Calculated properties

| Formula | System | Functional | Dipole moment [D] |
|---|---|---|---|
| gaseous Zn(CH2SiMe3)Cl | name: chloro(trimethylsilylmethyl)zinc | ωB97M-V without VV10//ωB97X-D3(BJ) | 2.80 |